First-principles data

Task: estimate the DFT (r2SCAN) result for Er$_3$GaGe$_2$Ru$_2$ (Cmc2$_1$) (remark: 4f moments left out).
Answer: net moment 0.00 μB/atom

Task: estimate the DFT (r2SCAN) result for Sm2Ir2O7 (Fd-3m).
Answer: density 9.69 g/cm³, energy above competing phases -16 meV/atom and states at Fermi level 0.27 per eV per atom

Task: estimate the r2SCAN+rVV10 result for C$_2$TeY$_2$ (C2/m).
Answer: bulk modulus 82 GPa

Task: estimate the hybrid DFT (HSE06) result for Pb3CdI8 (R-3m).
Answer: calculated least direct gap 2.92 eV